Simulation summary

DFT-r2SCAN run on Ca4GeN4 (space group P-1) finished: mean net atomic charge of Ca from Bader analysis = 1.43 e, mean net atomic charge of Ge from Bader analysis = 1.81 e, mean net atomic charge of N from Bader analysis = -1.89 e
DFT-r2SCAN run on ZrCrP (space group I4/mmm) finished: mean net atomic charge of Zr from Bader analysis = 1.39 e, mean net atomic charge of Cr from Bader analysis = 0.47 e, mean net atomic charge of P from Bader analysis = -1.86 e
DFT-r2SCAN run on Al3VTi2 (space group Cmmm) finished: mean net atomic charge of Ti from Bader analysis = 0.83 e, mean net atomic charge of V from Bader analysis = 0.11 e, mean net atomic charge of Al from Bader analysis = -0.59 e
DFT-r2SCAN run on Ir3RhCa2 (space group R-3m) finished: mean net atomic charge of Ca from Bader analysis = 1.37 e, mean net atomic charge of Rh from Bader analysis = -0.52 e, mean net atomic charge of Ir from Bader analysis = -0.74 e
r²SCAN+rVV10 run on C10H10Br2Cl4N2O2U (space group C2/m) finished: mean net atomic charge of N from Bader analysis = -1.36 e, mean net atomic charge of H from Bader analysis = 0.23 e, mean net atomic charge of U from Bader analysis = 2.87 e, mean net atomic charge of C from Bader analysis = 0.20 e, mean net atomic charge of O from Bader analysis = -0.93 e, mean net atomic charge of Br from Bader analysis = 0.04 e
DFT-r2SCAN run on ZnCo4Mn (space group C2/m) finished: mean net atomic charge of Mn from Bader analysis = 0.46 e, mean net atomic charge of Co from Bader analysis = -0.14 e, mean net atomic charge of Zn from Bader analysis = 0.09 e
r²SCAN+rVV10 run on TiSe2 (space group P-3c1) finished: mean net atomic charge of Ti from Bader analysis = 1.71 e, mean net atomic charge of Se from Bader analysis = -0.85 e
DFT-r2SCAN run on HfPbGeO5 (space group C2/c) finished: mean net atomic charge of Pb from Bader analysis = 1.47 e, mean net atomic charge of Hf from Bader analysis = 2.76 e, mean net atomic charge of Ge from Bader analysis = 2.47 e, mean net atomic charge of O from Bader analysis = -1.34 e
DFT-r2SCAN run on Al2Au6Cu (space group Fmmm) finished: mean net atomic charge of Cu from Bader analysis = 0.33 e, mean net atomic charge of Au from Bader analysis = -0.73 e, mean net atomic charge of Al from Bader analysis = 2.03 e
r²SCAN+rVV10 run on C15H7N3S2 (space group P21/m) finished: mean net atomic charge of C from Bader analysis = 0.15 e, mean net atomic charge of H from Bader analysis = 0.10 e, mean net atomic charge of N from Bader analysis = -1.28 e, mean net atomic charge of S from Bader analysis = 0.45 e
r²SCAN+rVV10 run on CdBa2Te3 (space group Pnma) finished: mean net atomic charge of Ba from Bader analysis = 1.42 e, mean net atomic charge of Cd from Bader analysis = 0.53 e, mean net atomic charge of Te from Bader analysis = -1.12 e
DFT-r2SCAN run on Ag2BaSiS4 (space group I222) finished: mean net atomic charge of Ag from Bader analysis = 0.39 e, mean net atomic charge of Ba from Bader analysis = 1.54 e, mean net atomic charge of Si from Bader analysis = 2.69 e, mean net atomic charge of S from Bader analysis = -1.25 e